PET-OMAD-S (machine-learned potential) gives B12P6As3BiSb2 in Pm a transverse sound velocity v_t of the polycrystalline aggregate of 4.423 km s⁻¹ and a Debye temperature (elastic) of 610.0 K. SevenNet-l3i5 (machine-learned potential) predicts that Cd3HgTeS3 in Cm has a transverse sound velocity v_t of the polycrystalline aggregate of 1.562 km s⁻¹ and a Debye temperature (elastic) of 171.2 K.